compound, system, functional, effective coordination number around Si, average bond length of Si [angstrom], effective coordination number around Zr, average bond length of Zr [angstrom], effective coordination number around Hf, average bond length of Hf [angstrom]
Si-doped polar orthorhombic Hf₀.₂₅Zr₀.₇₅O₂ (Pca2₁) with Si on 3.12% of cation sites, "σ = 0, single SQS configuration, Zr₂₄Hf₇SiO₆₄", r²SCAN+rVV10, 5.0, 1.802, 6.6, 2.140, 6.6, 2.122